crystal; space group; case; functional; result
orthorhombic Bi₂O₂S; Pnnm; wavelength: 193; HSE06 with independent particles, at long wavelengths; "independent-particle refractive index n(λ → ∞) from the HSE06 band structure 2.85; HSE06 independent-particle birefringence in the long-wavelength limit 0.225"
rhombohedral LaAlTiSnO₆; R3; -; r²SCANh; theoretical bandgap 2.56 eV
orthorhombic LaNb₂O₆; Pmma; -; DFT-r2SCAN; "ρ_calc 5.60 g/cm³; E_hull (compound itself excluded from the hull) 28 meV per atom; cohesive energy E_c 6.93 eV per atom; density of states at the Fermi level 0.32 per eV per atom"
rhombohedral GeSiTe₃; R3̄; temperature: 600, bands: hse06, carriers: electrons, doping: 19; AMSET without the carriers' screening of phonons (r²SCAN's bands fitted to HSE06's, with spin-orbit coupling); "electron mobility at 600 K (AMSET) 60 cm²/(V s); AMSET electron mobility along the second-best axis at 600 K 85 cm²/(V s); relative contribution of polar optical phonons to electron scattering in the pure crystal at 600 K 82 %; polar optical phonon scattering rate of electrons in the pure crystal at 600 K 38.9 per ps; AMSET-calculated mobility at 600 K for an electron concentration of 10¹⁹ cm⁻³ 40 cm²/(V s); electrical conductivity σ calculated with AMSET for 10¹⁹ cm⁻³ electron doping at 600 K 64 S/cm"
monoclinic Rb₂TiMo₃O₁₂; C2; -; DFT-r2SCAN; high-frequency dielectric constant ε_∞ (r2SCAN) 3.08
rhombohedral BaSr₃In₆Ga₂Ge₁₅; R3; temperature: 300; Boltzmann equation in r²SCAN; "orientation-averaged phonon thermal conductivity at 300 K from r²SCAN Boltzmann transport calculations 0.29 W/(m·K); worst-direction phonon thermal conductivity k_ph at 300 K (Boltzmann transport, r2SCAN) 0.28 W/(m·K); r2SCAN Boltzmann-transport lattice thermal conductivity anisotropy (highest/lowest direction) at 300 K 1.02; r2SCAN BTE mode-averaged phonon linewidth normalized by frequency at 300 K 7.40 %; proportion of κ_L due to wave-like phonon tunnelling at 300 K (Boltzmann equation, r2SCAN) 70.89 %"
Ba2Ta8Nb7O32; R3; -; DFT-r2SCAN; magnetic moment 0.02 μB per atom
monoclinic Cu₂ZnSiTe₃S; Cm; -; DFT-r2SCAN; volume 24.2 Å³ per atom